PBE+D3(BJ) gives Bi2Sb2Se3Te3 (Cm) a mean distance from Te to its 3 nearest neighbours of 3.056 Å.